DFT results

copper indium aluminum telluride Cu2InAlTe4 (I-42m) / optPBE-vdW (remark: doubtful: it includes the strain energy of another functional's geometry) / formation energy: -0.30 eV/atom
strontium gold nitride Sr2AuN (R3m) / r2SCAN / formation energy: -0.76 eV/atom